Computed values

TiN(111) slab capped by a complete layer of NH in place of the next N plane, surface Ti atom (bonded to 3 N, and to F of the adsorbate; 0.7 Å above the adsorbate-free surface's top heavy atom) beside reacted NF3 (split into F2HN (with H from the slab, with no bond to the surface) and F (on Ti)), surface concentration Γ = 1.08 nm⁻² / r2SCAN+rVV10 (remark: an idealized termination; other products may be lower) / d_min(Ti–N) 1.85 angstrom / d_max(Ti–N) 1.93 angstrom / d(Ti–F_ads) 1.79 angstrom
non-crystalline Ta2O5 carrying 4.7 OH per nm² of surface, C atom (in C6H18N3Zr; bonded to 3 H and N; one of 6 alike) of the adsorbed product of the step O-H* + Zr(NMe2)4 → O-Zr(NMe2)3* + HNMe2, surface concentration Γ = 0.79 nm⁻² / PBEsol ΔSCF on r2SCAN+rVV10 geometries (remark: not checked against measurements; one small patch, and a learned potential made the glass; the surface is metastable, as it has a lower form; the product may have lower forms) / C 1s core-level shift (CLS) vs. gas-phase Zr(NMe2)4 C bonded to 3 H and N, mean of 8 alike atoms -0.77 eV
YAl3N4 (space group Cm), substitutional cerium impurity at the aluminum site (CeAl), ordered alloy, Wyckoff position 2a, coordinated by 4 N at an average distance of 1.96 Å / HSE06 (remark: not checked against measurements) / luminescence band width at 300 K for capture of an electron by the defect with charge +1 0.58 eV
bare W(110), band of the antisymmetric W-C stretch of C bonded to O, Ru and three W (one mode per cell) at the reacting site after the step Ru(dmbd)(CO)3 → Ru(dmbd)(CO)2* + CO* (dmbd = 2,3-dimethylbutadiene), 1.1 nm² cell / PBEsol (remark: the product may have lower forms) / mean bond length ⟨r⟩ of the stretching bonds 2.142 angstrom
3-layer stack of α-In2Se3-type In2S3 (fourfold side down) in AbBcA BaAcB AbBcA stacking, registry given bottom first, anions in caps / rev-vdW-DF2 (remark: not checked against measurements; rough, as the gap is nearly or fully closed) / VBM relative to the vacuum level above -7.195 eV / energy of the conduction band bottom with the top-side vacuum level set to zero -7.243 eV
ordered Hf0.5Zr0.5O2 (space group Pc), substitutional cobalt impurity at the hafnium site (CoHf), polar orthorhombic phase, Hf and Zr in alternate (001) planes, charge -1, spin 2, about C1 symmetry, nucleus: Zr with 7 O at 2.00 to 2.29 Å, 3.54 Å from the atom with the most spin / PBEsol on HSE06 geometries / net spin within the atom's Voronoi cell 0.010 electrons
first intermediate in the aqueous cleavage of the Si-O bond of Si(OH)F2-OSiH3 (a cluster model of SiO2) by water, 1 further explicit water, in pure water, associative path; at this point: adduct / B3LYP-D4/C-PCM / r(Si–O_leaving) 1.639 angstrom
Cu (space group Fm-3m), atomic Br_ads on the (100) face, Br line density of one atom per 7.6 Å of ledge, unreconstructed vicinal (9 -1 1) face with ledges along [011] and terraces 11.4 Å across / r2SCAN+rVV10 on rescaled PBEsol geometries (remark: this method missed its lab check; the binding is too near zero to tell its sign) / E_terrace − E_step (total energies at the most stable site of each kind, positive if the step is preferred) 0.03 eV / change in step energy per unit length on moving Br from the terrace to the step -4 meV/Å / log₁₀(θ_step/θ_terrace) for the most favorable step and terrace sites in the dilute Boltzmann limit at 25 °C 0.5 / log₁₀(θ_step/θ_terrace) for the most favorable step and terrace sites in the dilute Boltzmann limit at 200 °C 0.3 / log₁₀(θ_step/θ_terrace) for the most favorable step and terrace sites in the dilute Boltzmann limit at 400 °C 0.2
the reaction AlH3(N(CH3)3)* → AlH2(N(CH3)3)* + H* on Al-terminated RuAl(100) precovered with 2.5 (EtCp) per nm², 1.61 nm² cell / r2SCAN+rVV10//rev-vdW-DF2 (remark: the same calculation in rev-vdW-DF2 missed its lab check on clean surfaces' barriers; the layer rearranges into a higher form than its reference, and a lower one may exist; the search may have missed a lower arrangement of the layer) / forward activation barrier from the adsorbed reactant 1.46 eV
amorphous oxide of Ga and Zn in the atomic ratio 5:1, Ga atom (bonded to 5 O at 1.92 to 1.97 Å), quenched, defect-free, sample ID 3 / r2SCAN (remark: such values missed their lab check; a learned potential made the glass) / C_Q(⁷¹Ga) 13.8 MHz / asymmetry parameter of the nuclear quadrupole interaction 0.57
the gas-phase ligand exchange Ti(CH3)2Cp2 + Si2H6 → TiH(CH3)Cp2 + CH3SiH2SiH3 / ωB97X-D3(BJ) / newly formed Ti–H bond distance in product 1 1.68 angstrom / first-product Mayer bond order for the newly created Ti–H bond 0.90 / Hirshfeld charge of Ti in the first product 0.29 e / Si-C bond length in the second product (bond formed by the reaction) 1.88 angstrom / Mayer bond order between the newly bonded Si and C atoms in the second product 1.11 / Hirshfeld partial charge on Si at the reaction center of the second product 0.23 e
amorphous Si3N4 with 4.3 NH2 and 4.3 NH per nm², etch step (*N)2(*NH)Si(NH2) + HF(g) → (*N)(*NH)SiF(NH2) + *NH (HF breaking the Si-N back bond (to *N)), at the Si that starts bonded to N at 1.71, N at 1.71, N at 1.81 and N at 1.85 Å, whose 1.85 Å bond breaks, 1.16 nm² cell / r2SCAN+rVV10 (remark: its edge-sharing tetrahedra may be unusually reactive; one patch of a glass that a learned potential made; one site of one small amorphous model; the surface is metastable, as it has a lower form) / change in outward dipole moment per cell from the initial surface to the adsorbed products -0.07 e Å